We ran r2SCAN+rVV10 on the reaction O-H* + AlMe2Cl → O-AlMe2* + HCl (first ligand exchange) on (101)-oriented alpha-cristobalite SiO2 with a silanol number of 4.9 OH/nm2 (all single silanols) (1.63 nm² supercell) and found that its zero-point energy correction to the activation barrier from the adsorbed state is -0.02 eV, its ΔE_ZPE of the TS, referenced to infinitely separated reactants is 0.05 eV, its change in zero-point energy upon adsorption, before any reaction is 0.08 eV and its ZPE correction to the reaction energy from separated reactants to separated products is -0.06 eV.

When the aqueous conversion of [WO2(C4H4O5)(OH)]⁻ (distorted octahedral, singlet, ligand bound by 1 alcohol O and 2 carboxyl O, protonated at carboxyl O) to [WO(C4H3O5)(OH)2]⁻ (octahedral, singlet, ligand bound by 1 alcohol O and 2 carboxyl O) (balanced by liquid water; ligand, in any protonation state: L-malate) is calculated with ωB97M-V/SMD//B3LYP-D4 with no outer waters (remark: not checked against measurements), the standard Gibbs free energy change at 25 °C is 3.8 kJ mol⁻¹.

When a Ni adatom on Fe(100) is calculated with RPBE, the energy change on swapping places with a surface atom is 0.153 eV.

When an O atom (bonded to 1 Ga and 3 Zn at 1.82 to 2.11 Å) in amorphous InGaZnO4 (cooled at 3 K/ps) (defect-free, quenched sample 6) is calculated with LAK on r2SCAN geometries (remark: such values missed their lab check; a learned potential made the glass; the sign means little, as η is near 1), the ¹⁷O C_Q is 2.27 MHz.

We ran DFT-r2SCAN on an In atom (neighbours O at 2.11, 2.14, 2.19, 2.21, 2.33 and 2.45 Å; nearest metal Ga at 3.04 Å; 4.19 Å from the defect) at an O vacancy holding one H (charge 0; as H on metal; the missing O was bonded to 2 Ga and 1 Zn; nearest metals Ga at 1.8 Å, Ga at 1.9 Å, Zn at 2.1 Å, Zn at 3.5 Å and In at 3.7 Å) in amorphous InGaZnO_x (In/Ga/Zn molar ratio 1/4/1) (remark: not checked against measurements; a learned potential made the glass; it may ionize in a larger cell; this method's Ga and In couplings were 30 to 70% too small in two measured radicals; the isotropic part lacks core polarization; this form is never the stable one in HSE06) and found that its isotropic part of the ¹¹⁵In hyperfine tensor is 62.0 MHz, its smallest-magnitude principal value of the ¹¹⁵In hyperfine tensor is 61.4 MHz, its principal ¹¹⁵In hyperfine coupling constant of intermediate magnitude is 61.5 MHz and its strongest principal hyperfine coupling to the indium-115 nucleus is 63.1 MHz.

When an O atom (bonded to 1 In, 1 Ga and 1 Zn; 3.18 Å from the defect) at interstitial H (charge -1; as H on metal; nearest metals Ga at 1.7 Å, Zn at 1.7 Å, Ga at 2.5 Å, In at 3.5 Å and In at 3.6 Å) in amorphous In-Ga-Zn oxide (In:Ga:Zn = 2:3:1) is calculated with DFT-r2SCAN (remark: such values missed their lab check; a learned potential made the glass; usually not the lowest form at this charge; includes a lasting rearrangement of the glass), the ¹⁷O C_Q is 5.23 MHz and the asymmetry parameter η of the electric field gradient tensor is 0.73.

We ran HSE06 (partly with r2SCAN force constants) + T-matrix and Boltzmann transport on La_{Si} in 4H-silicon carbide (4H, site Si_k, charge 0, 2S = 1, n_def = 1 × 10²⁰ cm⁻³) (remark: the same calculation in r2SCAN missed its lab check; leaves out scattering by the defect's spin or reorientation; from a small supercell, whose images affect the defect strongly; the force constants are rough) and found that its phonon thermal conductivity normal to the c-axis at room temperature is 123 W m⁻¹ K⁻¹ and its phonon thermal conductivity parallel to the c-axis at room temperature is 115 W m⁻¹ K⁻¹.

We ran B3LYP-D4/C-PCM with no outer waters on the aqueous [Ge(C3H4O3)(OH)3]⁻ ion (trigonal bipyramidal, singlet, ligand bound by 1 alcohol O and 1 carboxyl O; ligand, in any protonation state: L-lactate) and found that its length of the O–H bond to the most positive H atom is 0.969 angstrom, its zero-point energy is 299.2 kJ mol⁻¹ and its CN_Ge is 5.

We ran a mean-field microkinetic model on optB88-vdW//rev-vdW-DF2 (worse than guessing on published processes) on thermal atomic layer deposition of CoSi2 on Co/Si-terminated CoSi2(110) using Co(Me-amd)2 followed by SiH2Cl2 (doses: 10 Pa for 2 s then 100 Pa for 10 s, with 5 s purges, Me-amd: N,N'-dimethylacetamidinate) (remark: this model missed its lab check; the model has no sink for the precursor's carbon, so any that stays limits growth; some by-products' volatility is assumed; saturation is unsure, as dense layers rebuild the surface; self-limited growth, with solid C favoured) and found that its net Co atom uptake per ALD cycle at 200 °C is 0.17 atoms/nm², its net Si atom uptake per ALD cycle at 200 °C is 0.35 atoms/nm², its net Co atom uptake per ALD cycle at 300 °C is 3.1 atoms/nm², its net Si atom uptake per ALD cycle at 300 °C is 6.2 atoms/nm², its net Co atom uptake per ALD cycle at 400 °C is 3.3 atoms/nm² and its net Si atom uptake per ALD cycle at 400 °C is 6.5 atoms/nm².

When an In atom (bonded to 6 O; 3.90 Å from the defect) at interstitial H (charge -1; as H on metal; nearest metals Zn at 1.6 Å, Zn at 1.7 Å, Ga at 3.0 Å, Ga at 3.1 Å and Zn at 3.6 Å) in amorphous In-Ga-Zn oxide (In:Ga:Zn = 1:1:4) is calculated with HSE06 on r2SCAN geometries (remark: such values missed their lab check, which had only other elements; a learned potential made the glass; usually not the lowest form at this charge; the sign means little, as η is near 1), the quadrupole coupling constant C_Q of ¹¹⁵In is -240 MHz.

When Al(CH3)2Cl(ads) → Al(CH3)Cl(ads) + CH3(ads) on IrAl(110) (Al/Ir termination, Al precoverage 3.9 nm⁻²) (surface cell area 1.02 nm²) is calculated with r2SCAN+rVV10//rev-vdW-DF2 (remark: the same calculation in rev-vdW-DF2 missed its lab check on clean surfaces' barriers; the saddle is mainly another motion than the bond's breaking; the clean surface's value is doubtful; further bonds break past the saddle), the TS energy shift, covered minus clean surface, gas-referenced is 0.52 eV.

We ran DFT-PBEsol on Nb transport along the symmetric Σ13 (431)[-111] tilt grain boundary in bcc Mo (remark: the same calculation in r2SCAN missed its lab check) and found that its Arrhenius activation energy for diffusion along [-111], including any point-defect formation term is 3.19 eV, its Arrhenius activation energy for diffusion along [2-57], including any point-defect formation term is 3.45 eV, its activation energy difference relative to bulk diffusion, along the easiest direction is -1.06 eV and its activation energy in the easiest direction minus the bulk value, plus the segregation energy is -1.34 eV.

When interstitial O in amorphous In-Ga-Zn oxide (In:Ga:Zn = 1:3:2) (at a site where it rests at charge 0 as a peroxide ion, with O bonded to Ga at 1.88 Å, Zn at 2.05 Å, and O bonded to Zn at 2.13 Å, In at 2.21 Å) is calculated with HSE06 (relaxed in HSE06) (remark: a learned potential made the glass; not checked against measurements, and a related check on crystals missed; one site in one model; includes a lasting rearrangement of the glass), the correlation energy U is -0.92 eV.

When an O atom (bonded to 2 Ga; 3.89 Å from the defect) at interstitial H (charge +1; as a hydroxyl; nearest metals Ga at 2.4 Å, Ga at 2.5 Å, Ga at 2.6 Å, In at 2.8 Å and Ga at 2.8 Å) in amorphous InGaO_x (In/Ga = 1/5) is calculated with LAK on r2SCAN geometries (remark: such values missed their lab check; a learned potential made the glass), the ¹⁷O C_Q is 4.17 MHz.

When an O atom (neighbours Zn at 1.93 Å (which has 4 O), Zn at 2.00 Å (4 O), In at 2.10 Å (5 O), Zn at 2.16 Å (5 O); 2.53 Å from the defect) at an O vacancy (charge +2; the missing O was bonded to 3 In and 2 Zn; nearest metals In at 2.5 Å, In at 2.5 Å, Zn at 2.5 Å, In at 2.6 Å and Zn at 2.7 Å) in amorphous InZnO_x (In/Zn = 1/5) is calculated with LAK with a full core hole on r2SCAN geometries (remark: such values missed their lab check; a learned potential made the glass), the O K-edge NEXAFS onset shift referenced to the same atom without the defect is -0.51 eV and the ΔE_centroid (O K-edge XAS, relative to the same atom without the defect) is -0.22 eV.

When an O atom (bonded to 2 In and 1 Ga at 1.84 to 2.20 Å) in amorphous InGaO_x (In/Ga = 2/1) (quenched structure 6, no defects) is calculated with r2SCAN with semicore states (remark: such values missed their lab check; a learned potential made the glass), the ¹⁷O C_Q is 3.58 MHz.

When lone gallium adatom on suspended monolayer 1H-MoSe2 with one Mo and three of its coordinating Se atoms missing, cut from the upper surface is calculated with RPBE on r2SCAN+rVV10 geometries (remark: the same calculation in r2SCAN+rVV10 missed its lab check), the binding energy at the most stable site, relative to the free atom (positive = bound) is 2.41 eV, the penetration transition-state energy vs. free atom is -1.71 eV, the energy relative to an adatom on the pristine sheet at its deepest site is -1.83 eV and the energy of the penetration transition state referenced to the adatom on the pristine sheet is -1.13 eV.

When the reaction P-O + H2S → P-SH + H-O of one molecule with one P-O bond in borophosphosilicate glass with three B and two P to 14 Si (modelled as Si28B6P4O75) (lowest found in a search over such bonds) is calculated with r2SCAN+rVV10 (remark: this method missed its lab check on reaction energies; the glass is a bond-switching model), the reaction energy ΔE referenced to the isolated molecule and the bare glass, negative if favorable is -0.10 eV.

We ran HSE06 ΔSCF on r2SCAN+rVV10 geometries on an F atom (bonded to C; F-C 1.40 Å; one of 2 alike) of intact adsorbed hexafluorobutadiene on bare GaAs(110) (coverage 0.74 per nm²) (remark: not checked against measurements) and found that its F 1s core-level shift vs. gas-phase C4F6 (F bonded to C, F–C bond length 1.31 Å) is -4.03 eV.

When a parallel bilayer of GaSe-type AlS on HfS2 sliding from AbC AbbA to AbC BccB stacking (sites lettered from the bottom, anions in capitals, strained to a common lattice) is calculated with r2SCAN+rVV10 (remark: not checked against measurements), the lattice parameter is 3.590 angstrom, the ε_biax(HfS2 layer) is -1.02 %, the biaxial strain of the GaSe-type AlS layer is 0.93 %, the change in the electrostatic potential step (top vacuum minus bottom vacuum) is -46.3 mV, the magnitude of ΔP_2D/2 on switching (out-of-plane dipole per unit area) is 0.205 pC/m and the interlayer binding energy (in AbC AbbA stacking) is 16.06 meV/Å².

When an O atom (bonded to 3 Ga; 3.09 Å from the defect) at an O vacancy with one H 2.2 Å away (charge -1; as H on metal; the missing O was bonded to 2 Ga and 1 Zn; the metals nearest to the vacant site are Ga at 1.6 Å, Ga at 1.7 Å, Zn at 2.4 Å, Ga at 3.0 Å and Ga at 3.1 Å) in amorphous GaZnO_x (Ga/Zn = 5/1) is calculated with LAK on r2SCAN geometries (remark: such values missed their lab check; a learned potential made the glass; metals trap two of the electrons), the ¹⁷O C_Q is 3.41 MHz.

We ran HSE06 on r2SCAN geometries on an O atom (bonded to 1 In, 1 Ga and 1 Zn; 3.99 Å from the defect) at an O vacancy holding two H (charge +2; as one H on metal and a hydroxyl; the missing O was bonded to 3 In and 1 Zn; nearest metals In at 2.0 Å, Zn at 2.3 Å, In at 2.4 Å, In at 2.8 Å and Zn at 2.8 Å) in amorphous InGaZnO_x (In/Ga/Zn molar ratio 2/1/3) (remark: such values missed their lab check; a learned potential made the glass) and found that its ¹⁷O C_Q is 4.19 MHz.

We ran HSE06+D3(BJ)//r2SCAN+rVV10 on a 2-atom Fe cluster on bare MgO(100) (unreacted with the surface) (remark: the same calculation in r2SCAN+rVV10 missed its lab check; the heaped form may be barely stable, or a saddle) and found that its E(heaped or upright) − E(flat-lying) is 0.30 eV.

We ran r2SCAN on HSE06 geometries on the B_{Ga}-F_{N} complex in α-gallium nitride (charge +1, spin 1/2, about C1 symmetry, nucleus: Ga with 4 N at 1.93 to 1.96 Å, 3.15 Å from the atom with the most spin) (remark: this charge is never the stable one; the isotropic part lacks core polarization; in a test radical the isotropic part was over 25% off the all-electron value) and found that its A_iso(⁶⁹Ga) is 98.7 MHz and its ⁶⁹Ga anisotropic hyperfine parameter b (A∥ = a + 2b) is 3.60 MHz.